First-principles data

Compound, Space group, Case, Method, Remark, ΔEf [eV per atom], measured
monoclinic copper(II) oxide, No. 15, -, GGA-PBEsol, doubtful: it relaxed to a cell whose proportions differ from the given one's by over 8%, -0.65, "formation enthalpy = -157.3 kJ/mol (tenorite, 298 K)"
triclinic C₁₄H₁₀In₂Cl₄O₄, No. 2, -, r²SCAN+D4, -, -0.52, -
orthorhombic niobium molybdenum carbide NbMo₃C₄, No. 42, -, r²SCAN, -, -0.23, -
rhombohedral V₆C₃N, No. 146, -, GGA-PBEsol, -, -0.73, -
Co5Ag3, P3m1, spins ferromagnetic, r²SCAN, -, 0.28, -
trigonal HfTa₃Si₂C₆, No. 156, -, HSE, doubtful: it includes the strain energy of another functional's geometry, -0.05, -
rhombohedral Ru-Cu-Al compound RuCu₃Al₃, No. 160, -, SevenNet-l3i5 (machine-learned potential), -, -0.20, -
LaNiRuGe2, I-4m2, -, r²SCAN, -, -0.68, -